Simulation summary

When the etch step (*CH2)2(*O)SiF + HF(g) + NH3(g) → (*CH2)(*O)SiF2 + *CH3 + NH3(g) (HF breaking the Si-C back bond, with NH3 as the proton's relay; CH2 in place of two of the site's O neighbours) on hydroxylated (101) surface of α-cristobalite SiO$_{2}$ with 4.9 single silanol groups nm⁻² (1.63 nm^2 surface supercell) is calculated with r2SCAN+rVV10 (remark: not checked against measurements), the reaction energy from the separated reactants to the separated products is -1.07 eV, the ΔE$_{rxn}$ (separated reactants → adsorbed products, before desorption) is -1.28 eV and the desorption energy of the volatile product is 0.20 eV.
When the reaction Si-O + H2S → Si-SH + H-O of one molecule with one Si-O bond in SiO$_{2}$ glass with six Si atoms per OH group (represented by Si$_{36}$O$_{75}$H$_{6}$) (attack on Si bonded to 4 O, cleaving one typical 1.59 Å bond to O that bridges 2 Si at 172°) is calculated with PBE0-D3(BJ) on r2SCAN+rVV10 geometries (remark: the same calculation in r2SCAN+rVV10 missed its lab check on reaction energies; the glass is a bond-switching model; the attacked bond doesn't fully break), the ΔE$_{r}$ with respect to the isolated gas molecule and the empty glass host (exothermic if < 0) is 1.60 eV.